According to r²SCAN, hexagonal Mg$_2$BN$_2$Br (P$\bar{6}$m2) has an incompressibility of 79 GPa.
According to r²SCAN, rhombohedral Al$_9$Ga$_6$Mg$_3$Ho$_2$ (R$\bar{3}$m) has an incompressibility of 72 GPa.
At the r²SCAN level, cubic UMgBa$_2$O$_6$ (Fm$\bar{3}$m) shows an incompressibility of 116 GPa.
According to r²SCAN, orthorhombic BiCs$_2$Sb (P2$_1$2$_1$2$_1$) has an incompressibility of 11 GPa.
At the r²SCAN level, tetragonal Co$_3$Mn (P4/mmm) shows an incompressibility of 183 GPa.
At the r²SCAN+rVV10 level, rhombohedral Al$_5$Se$_8$ (R$\bar{3}$m) shows an incompressibility of 56 GPa.
At the r²SCAN level, monoclinic Mg$_2$Sr$_2$Li$_5$O$_2$F$_9$ (P2$_1$/m) shows an incompressibility of 81 GPa.
At the r²SCAN level, orthorhombic Zn$_3$Ni$_5$ (Cmmm) shows an incompressibility of 181 GPa.
According to r²SCAN, tetragonal BeCaGe (P4/nmm) has an incompressibility of 61 GPa.
According to r²SCAN+rVV10, rutile TaO$_2$ has an incompressibility of 275 GPa.
At the r²SCAN level, tetragonal GaZn$_2$As$_5$ (I$\bar{4}$2m) (non-spin-polarized) shows an incompressibility of 68 GPa.
At the r²SCAN level, monoclinic ZnAg$_2$SiO$_4$ (P2$_1$/c) shows an incompressibility of 100 GPa.
At the r²SCAN+U level, cubic Co$_2$MgO$_4$ (Fd$\bar{3}$m) shows an incompressibility of 215 GPa.
At the r²SCAN level, CuAl2Si2As5 (P1) shows an incompressibility of 80 GPa.
According to r²SCAN+rVV10, trigonal Ca$_2$Na$_5$N (P$\bar{3}$m1) has an incompressibility of 15 GPa.
At the r²SCAN+rVV10 level, tetragonal ZnLiNaGeSe$_4$ (I$\bar{4}$) shows an incompressibility of 34 GPa.
At the r²SCAN level, triclinic Al$_2$Sc$_5$LuLa$_8$O$_{24}$ (P$\bar{1}$) shows an incompressibility of 167 GPa.
According to r²SCAN+D4, Bi2Sb2Te3 (R-3m) has an incompressibility of 33 GPa.
At the r²SCAN level, orthorhombic Hf$_2$MgN$_3$ (Immm) shows an incompressibility of 237 GPa.
According to r²SCAN+rVV10, tetragonal SnTe$_3$ (P4/mmm) has an incompressibility of 50 GPa.
According to r²SCAN, monoclinic Cd$_2$Te$_3$O$_8$ (C2/c) has an incompressibility of 35 GPa.
According to r²SCAN+rVV10, InGe2P (Pmn21) has an incompressibility of 70 GPa.
According to r²SCAN+D4, monoclinic ordered GeSe$_{0.5}$S$_{0.5}$ (P2$_1$/m) has an incompressibility of 27 GPa.
At the r²SCAN level, hexagonal PdPo (P6$_3$/mmc) shows an incompressibility of 97 GPa.
At the r²SCAN level, RbBa4Zr4N8F (P4/nmm) shows an incompressibility of 88 GPa.
According to r²SCAN, hexagonal GaCdDy (P6$_3$mc) has an incompressibility of 74 GPa.
At the r²SCAN level, hexagonal CaTeO$_3$ (P6$_3$mc) shows an incompressibility of 55 GPa.
According to r²SCAN, tetragonal MoO$_2$F (P4/mmm) has an incompressibility of 183 GPa.
At the r²SCAN level, Ta4CrSi3 (I4/mcm) shows an incompressibility of 216 GPa.
According to r²SCAN, YTaRu4Sn2 (I41/amd) has an incompressibility of 200 GPa.
According to r²SCAN, orthorhombic TcTaSi (Pnma) has an incompressibility of 238 GPa.
At the r²SCAN level, orthorhombic Al$_2$TlRbO$_4$ (Pbca) shows an incompressibility of 79 GPa.